Calculated properties

One impact of a neutral 5 eV H atom on clean monoclinic HfO2(-111) surface (target at 0 K, bombarded at normal incidence, line of incidence 0.80 Å from O (1.2 Å below the surface) and 1.59 Å from Hf (1.2 Å below), depth zero at the highest host atom, negative on the vacuum side) was studied in r²SCAN molecular dynamics (remark: one trajectory, not a mean), where its projectile depth at 14.6 fs equals 1.42 Å, its projectile depth at 17.1 fs equals 1.79 Å, its projectile depth at 31.1 fs equals 3.63 Å, its projectile depth at 46.7 fs equals 1.86 Å, its projectile depth at 87.5 fs equals 1.39 Å and its projectile depth at 152.1 fs equals 2.93 Å.
Within HSE06, a Sn–O defect pair (Sn_C–O_C) in diamond (C) (lowest-energy configuration for each charge state) is found to have a (0/-) defect level above the top of the valence band of 3.57 eV, a pressure derivative of the (0/-1) level position above the valence-band maximum of 9 meV/GPa and a d[E_C − ε(0/-1)]/dP of -4 meV/GPa.